Computed values

[HISS] an O vacancy near the interface of amorphous La2O3 on amorphous SiO2, 6.1 Å into the amorphous La2O3 from interface 1, at a site bonded to 4 La (remark: one site in one model; the glass itself may hold the carrier; includes a wider rearrangement of the stack; the same calculation in HSE06 missed its lab check): E(0/-1) − EV, with EV of amorphous La2O3 = 4.46 eV